Calculated properties

Formula & Case & Functional & Remark & Result \\
\hline
dissociation step *Hf(NH$_2$)Br$_2$ → *HfBr$_2$ + *NH$_2$ on the (100) facet of HfN terminated by both Hf and N & - & rev-vdW-DF2 & this method missed its lab check & reaction barrier measured from the adsorbed reactant 0.99 eV \\
SiHCl$_2$–H bond-breaking step SiH$_2$Cl$_2$* → SiHCl$_2$* + H* on Si-terminated TaSi$_2$(10$\bar{1}$2) with 3.9 N(CH$_3$)$_2$ nm⁻² preadsorbed & slab area 1.53 × 10⁻¹⁴ cm² per cell & RPBE//rev-vdW-DF2 & an adsorbed state may be short-lived; it may split as it lands; the layer rearranges into a higher form than its reference, and a lower one may exist; getting through the layer probably has a higher barrier; the reactant is unbound in this method, so this means little & reaction barrier measured from the adsorbed reactant 1.02 eV \\
the reaction HI* → H* + I* on Mo(110) precovered with 2.9 (CH3)3CN per nm² & 1.75 nm² cell & optB88-vdW//rev-vdW-DF2 & the same calculation in rev-vdW-DF2 missed its lab check on clean surfaces' barriers; the saddle is mainly another motion than the bond's breaking & reaction barrier measured from the adsorbed reactant 0.11 eV; reverse activation barrier from the separately adsorbed products 2.71 eV \\
reaction SiHCl$_3$* → SiHCl$_2$* + Cl* on Ni/Si-terminated NiSi(111) precovered with 6.9 Cl per nm² & slab area 1.16 × 10⁻¹⁴ cm² per cell & optB88-vdW//rev-vdW-DF2 & the same calculation in rev-vdW-DF2 missed its lab check on clean surfaces' barriers; the layer rearranges into a higher form than its reference, and a lower one may exist & reaction barrier measured from the adsorbed reactant 2.04 eV; reverse activation barrier from the separately adsorbed products 1.63 eV; apparent activation energy relative to the gas-phase reactant 1.53 eV \\